{"formula": "ScTa40Sb8Se8", "sg": "P4/mmm", "xc": "r²SCAN", "net spin moment [μ_B/atom]": 0.00}
{"formula": "trirutile-type MgBi2O6", "xc": "r²SCAN", "net spin moment [μ_B/atom]": 0.00}
{"formula": "orthorhombic Pt3Ni2Ta4", "sg": "#71", "xc": "r²SCAN", "net spin moment [μ_B/atom]": 0.00}
{"formula": "Zr35Po", "sg": "P-6m2", "xc": "r²SCAN", "net spin moment [μ_B/atom]": 0.00}
{"formula": "Ag5Cu2I8", "sg": "P-42m", "xc": "r²SCAN", "net spin moment [μ_B/atom]": 0.00}
{"formula": "tetragonal Ta4C5", "sg": "#87", "xc": "r²SCAN", "remark": "the magnetic order is undecided", "net spin moment [μ_B/atom]": 0.00}
{"formula": "trigonal Ti12InMg3N12S6", "sg": "#162", "xc": "r²SCAN", "net spin moment [μ_B/atom]": 0.00}
{"formula": "Ge3As2Te6", "sg": "Cm", "xc": "rev-vdW-DF2", "net spin moment [μ_B/atom]": 0.00}
{"formula": "orthorhombic Al4Sc6N3", "sg": "#63", "xc": "r²SCAN", "net spin moment [μ_B/atom]": 0.00}
{"formula": "Ag2PdCl4", "sg": "P4/ncc", "xc": "r²SCAN", "net spin moment [μ_B/atom]": 0.00}
{"formula": "triclinic Zr5Ca3O13", "sg": "#2", "xc": "r²SCAN", "net spin moment [μ_B/atom]": 0.00}
{"formula": "monoclinic W16NbTa15O87Te", "sg": "#8", "xc": "r2SCAN+rVV10", "net spin moment [μ_B/atom]": 0.00}
{"formula": "triclinic Mo2NaO5", "sg": "#2", "xc": "r²SCAN", "net spin moment [μ_B/atom]": 0.00}
{"formula": "Ba5Hf12N18", "sg": "P-31m", "xc": "r²SCAN", "net spin moment [μ_B/atom]": 0.00}
{"formula": "Ba2Si2Te", "sg": "I-42d", "xc": "r2SCAN+rVV10", "net spin moment [μ_B/atom]": 0.00}
{"formula": "tetragonal CuSbTe", "sg": "#109", "xc": "r²SCAN", "net spin moment [μ_B/atom]": 0.00}
{"formula": "monoclinic NdTe3", "sg": "#11", "xc": "r2SCAN+D4", "remark": "4f moments left out", "net spin moment [μ_B/atom]": 0.00}
{"formula": "delafossite AlAgO2", "sg": "#166", "xc": "r2SCAN+rVV10", "net spin moment [μ_B/atom]": 0.00}
{"formula": "triclinic Ti7Mg3LiPO16", "sg": "#1", "xc": "r2SCAN+U", "net spin moment [μ_B/atom]": 0.00}
{"formula": "cubic ZnMg15O16", "sg": "#216", "xc": "r2SCAN0", "net spin moment [μ_B/atom]": 0.00}
{"formula": "orthorhombic Al4NiCs2Si2", "sg": "#68", "xc": "r2SCAN+rVV10", "net spin moment [μ_B/atom]": 0.00}
{"formula": "monoclinic NiGeP", "sg": "#14", "xc": "r²SCAN", "net spin moment [μ_B/atom]": 0.00}
{"formula": "monoclinic Rh2LiO4", "sg": "#14", "xc": "r²SCAN", "net spin moment [μ_B/atom]": 0.00}
{"formula": "monoclinic Nb2HfScC4", "sg": "#10", "xc": "r²SCAN", "net spin moment [μ_B/atom]": 0.00}